Simulation summary

H$_{2}$/H(1 ML, fcc)/Ru(0001), coverage 0.99 per nm², intact / r2SCAN+rVV10 / net Bader charge on the adsorbate -0.01 e / work function change on adsorption -0.01 eV
H adatom on Mo(321) already carrying 5.4 C atoms/nm², 1.11 nm² cell / rev-vdW-DF2 (remark: the surface itself rearranges; the layer rearranges into a lower form than its reference; the layer has a lower arrangement that the search missed) / net Bader charge on the adsorbate -0.46 e / work function change on adsorption 0.11 eV / highest harmonic wavenumber of the adsorbate 1342 cm-1